Computed values

* Al2O3 (C2/c): r2SCAN E_above_hull 21 meV per atom, cohesive energy of the solid 6.43 eV per atom, calculated density 3.66 g/cm³ [lab value: Al2O3 (phase not stated): cohesive energy 734.05 kcal/mol (enthalpy of atomisation at 298.15 K), density 3.9 g/cm³ (alumina)]
* Ba4AuZn (P4/mmm, #123): r2SCAN+rVV10 closest Ba–Au contact distance 3.42 Å, closest Ba–Zn contact distance 3.45 Å